First-principles data

Calculations on CaTiPd6 (P4/mmm) with DFT-r2SCAN yield a bandwidth of hyperbolic dispersion of 0.00 eV and an interband ε2 averaged over 800–2500 nm of 22.

With DFT-r2SCAN, we obtain for PdSn (Pnma) a bandwidth of hyperbolic dispersion of 0.00 eV and an interband ε2 averaged over 800–2500 nm of 31.

Calculations on In2GaBi2 (#72) with r²SCAN+rVV10 yield a bandwidth of hyperbolic dispersion of 0.00 eV and an interband ε2 averaged over 800–2500 nm of 91.

With DFT-r2SCAN, we obtain for Sr3Ni2Ga3 (#12) a bandwidth of hyperbolic dispersion of 0.00 eV and an interband ε2 averaged over 800–2500 nm of 32.